Computed values

At the r²SCAN+D4 level, zinc-blende gallium bismuthide shows a magnetic moment of 0.00 μB/atom.
According to G0W0@r²SCAN, orthorhombic NaBiHf2O6 in #31 has a lowest direct QP gap from one-shot GW starting from r2SCAN of 5.13 eV and a ΔE_g (direct minus fundamental, G0W0 from r²SCAN) of 0.23 eV.
At the r²SCAN+U level, scheelite-type BaWO4 in I41/a shows an enthalpy of formation of -2.81 eV per atom. Experimentally, BaWO4 (I41/a) has a formation enthalpy of -407.7 kcal/mol, or -2.947 eV/atom (298 K).
According to HSE06, monoclinic BiInS2 in #11 has an elastic modulus of 41.9 GPa, a modulus of rigidity of 16 GPa and a B of 47 GPa.
According to r²SCAN+rVV10, tetragonal Cd2SiTe4 in #121 has a magnetic moment of 0.00 μB/atom.
At the PBEsol level, wurtzite mercury sulfide shows a modulus of rigidity of 16 GPa and an elastic modulus of 43 GPa.
According to HSE06, ErVO4 in I41/amd (remark: 4f levels left out) has a theoretical electronic band gap of 4.48 eV.
According to r2SCAN, orthorhombic Ac3CoO6 in #36 (remark: the magnetic order is undecided) has a magnetic moment of 0.40 μB/atom.
At the r²SCAN+U level, tetragonal Ba3V2O7 in #139 shows an enthalpy of formation of -2.91 eV per atom.
At the HSE06 level, orthorhombic Zn2TiON2 in #36 shows a bulk modulus calculated with the HSE06 hybrid functional of 120.9 GPa, a G_HSE06 of 52 GPa and a Young's modulus calculated with HSE06 of 137 GPa.
According to r²SCAN with independent particles and HSE06's gap, at long wavelengths, CaAl2Se2S2 in Cccm (gap: HSE06, wavelength: 589, thickness: 500) has a long-wavelength refractive index (IPA) of 2.23 and a long-wavelength birefringence in the independent-particle approximation of 0.118.
At the PBEsol level, B2 FeCo shows a crystallographic density D_x of 8.67 g/cm³, an energy relative to competing phases of 0 meV atom⁻¹ and a DOS at E_F of 0.77 per eV per atom. Experiment gives FeCo (Pm-3m) a density of 8.23 g/cm³ (wairauite, calculated from X-ray cell).
At the r²SCAN+U level, monoclinic Li2NiP2O7 in #4 shows a largest atomic magnetic moment of 1.73 Bohr magnetons, a saturation magnetization of 0.00 T and a FM stabilisation energy against the most favourable competing order of -3 meV per magnetic atom.
According to r2SCAN, orthorhombic lithium calcium borate (LiCaBO3) in #61 has a crystallographic density D_x of 2.85 g/cm³, an energy relative to competing phases of -4 meV atom⁻¹ and an E_coh per atom of 5.94 eV per atom.
According to r²SCAN+U, spinel cobalt ferrite in #227 has a largest atomic magnetic moment of 4.00 Bohr magnetons, a saturation magnetization of 1.08 T and a FM stabilisation energy against the most favourable competing order of -93 meV per magnetic atom. When it is measured, the saturation magnetisation is 0.5 T (inverse spinel, 290 K, saturation flux density).
At the PBEsol+DMFT at 600 K with a fixed double counting level, Zr2VMn3 in P63/mmc (double counting: fixed, bands: pbesol, kelvin: 600) shows a share of the density of states projected onto magnetic ions at the poorer gap edge in dynamical mean-field theory (0 if there is no gap or a wide band sets it) of 0.00 %.
According to r2SCAN, tetragonal PbMg2F6 in #123 has a volume per atom of 13.8 A^3/atom.
At the r2SCAN level, orthorhombic MnPd2 in #62 shows an enthalpy of formation of -0.46 eV per atom.
According to r2SCAN, the orthorhombic Hf2Co7 (001) surface in #69 has a vacuum work function of 4.55 eV.
According to HSE06, tetragonal NaLiS in #129 has a theoretical direct band gap of 4.23 eV.
At the r2SCAN level, orthorhombic La3Ni4Si4 in #71 shows a volume per atom of 18.5 A^3/atom.
At the HSE06 level, rhombohedral AuScS2 in #166 shows a theoretical direct band gap of 3.10 eV.
According to r2SCAN, chalcopyrite AgGaSe2 in I-42d has a magnetic moment of 0.00 μB/atom.
At the HSE06 level, monoclinic Ba2NdRuO6 in #12 (remark: 4f levels left out) shows a theoretical electronic band gap of 2.31 eV.
At the r²SCAN+U+rVV10 level, 2H-YCuO2 in #194 shows a theoretical electronic band gap of 3.29 eV. In the lab, YCuO2 (phase not stated) shows an optical gap of 3.5 eV.
According to r2SCAN, the monoclinic Li3PaSe4 (110) surface in #13 (remark: perhaps lowered by a distortion) has a specific surface energy of 0.39 J m-2.
At the r2SCAN level, tetragonal TaCo4Al3 in #139 shows a magnetic moment of 0.28 μB/atom.
According to HSE06, tetragonal Na2PdH4 in #139 has a theoretical electronic band gap of 3.47 eV.
At the the RPA on the bulk modulus (on r²SCAN's orbitals) level, Ti3MoC4 in R-3m shows a RPA bulk modulus of 281 GPa.
At the r²SCAN+rVV10 level, orthorhombic Nb2CuSi2 in #71 shows a crystallographic density D_x of 7.04 g/cm³, an energy relative to competing phases of 25 meV atom⁻¹, an E_coh per atom of 6.03 eV per atom and a DOS at E_F of 0.42 per eV per atom.
According to r2SCAN, Nb5Si3H in I4/mcm (no spin) has a volume per atom of 14.5 A^3/atom.
At the HSE06 level, La3ScO6 in R-3 shows a theoretical direct band gap of 5.63 eV, a crystallographic density D_x of 5.64 g/cm³ and an energy relative to competing phases of 32 meV atom⁻¹.